Computed values

| formula | symmetry | case | method | remark | result |
|---|---|---|---|---|---|
| hydroxyl-covered monoclinic ZrO2(-111) with a bridging OH density of 4.5 × 10¹⁴ cm⁻² | - | surface Zr atom (bonded to 6 O and H; 1.8 Å below the adsorbate-free surface's top heavy atom) beside intact adsorbed SiH2(NHtBu)2, coverage 0.75 per nm² | PBEsol ΔSCF on r²SCAN+rVV10 geometries | its lab check passed, but had no case like this; its calibration, in a metal, may not carry over; a bond of the surface opens; less sure for a transition metal in a compound | core-level Zr 3d5/2 binding energy (from the vacuum level of the adsorbate-free surface, calibrated to one measured line) 185.83 eV |
| C_Si–F complex near the interface between SiO2 and the polar faces of 4H-SiC | - | 5.8 Å into the 4H-SiC from interface 1, the Si face, (0001), of 4H-SiC against SiO2 | DFT-HSE06 | one site in one model; not checked against measurements | passivation reaction energy (negative if exothermic) exchanging atoms with F2 molecules (Fermi level at mid-gap of 4H-SiC) 1.09 eV; passivation reaction energy (negative if exothermic) from HF, releasing 1/2 H2 (Fermi level at mid-gap of 4H-SiC) 4.00 eV |
| InP | No. 216 | Ni interstitial at the In-core 90° Shockley partial dislocation, Burgers vector 1/6⟨112⟩, line along ⟨110⟩, glide plane (111), core structure: glide set, with the double-period reconstruction, one defect per 16.7 Å of line | dielectric-dependent r²SCAN hybrid on r²SCAN geometries | the same calculation in r2SCAN missed its lab check in Si; the clean core has a lower form, which was corrected for; includes the potential of a charged line, which depends on the cell | binding energy to the dislocation (positive if they attract, charge +1) 1.08 eV |
| near-interface O vacancy in Al2O3/Al0.25Ga0.75N(0001) | - | 1.7 Å into the amorphous Al2O3 from interface 2, the N face, (000-1), of Al0.25Ga0.75N against Al2O3, total charge +1, reaction: H in the O vacancy → the vacancy + H on a nearby anion | HISS | one path at one site in one model; the products have a lower arrangement; not checked against measurements | reaction energy (final less initial state) 2.68 eV |